compound	symmetry	system	functional	remark	result
clean Pt(111)	-	surface Pt atom (bonded to H and 9 Pt; level with the adsorbate-free surface's top heavy atom; one of 2 alike) beside reacted SiHMe3 (split into C3H9Si (on Pt) and H (on Pt)), adsorbate coverage of 0.94 per nm²	r2SCAN on r2SCAN+rVV10 geometries	other products may be lower	Bader charge of Pt (ground state) -0.04 e; Bader charge of Pt (with the core hole, counting its charge) 0.02 e
Pt_i in amorphous Ir$_{45}$Ta$_{55}$	-	initial guess: largest voids, structure relaxed, mean across sites	r2SCAN	a learned potential made the glass	Bader charge of Pt (at rest) -1.29 e; Bader volume of Pt (at rest) 19.3 Å³; magnetic moment of Pt (at rest) 0 μB; distance from Pt to its nearest atom (at rest) 2.56 Å
MoC	P-6m2	added Pt atom, having taken the site of one C, which it pushed off	r2SCAN	-	Bader charge of Pt -0.63 e; magnetic moment of Pt 0 μB; relaxation volume 21.2 Å³; shortest Pt-C distance 2.01 Å; shortest Pt-Mo distance 2.36 Å
RuSi	Pm-3m	Pt migration by the interstitial mechanism	r2SCAN	-	Bader charge of Pt (at the transition state) -1.64 e; magnetic moment of Pt (at the transition state) 0 μB; relaxation volume (at the transition state) 31.2 Å³; shortest Pt-Si distance (at the transition state) 2.12 Å; shortest Pt-Ru distance (at the transition state) 2.37 Å
VN	P-6m2	Pt on V's site	r2SCAN	-	Bader charge of Pt 0.32 e; magnetic moment of Pt 0 μB; relaxation volume 5.5 Å³; shortest Pt-N distance 2.12 Å; shortest Pt-V distance 2.61 Å
dimolybdenum nitride	I4$_1$/amd, tetragonal	Pt$_\text{i}$ diffusion	r2SCAN	-	Bader charge of Pt (at the transition state) -0.99 e; magnetic moment of Pt (at the transition state) 0 μB; relaxation volume (at the transition state) 26.0 Å³; shortest Pt-Mo distance (at the transition state) 2.26 Å; shortest Pt-N distance (at the transition state) 2.37 Å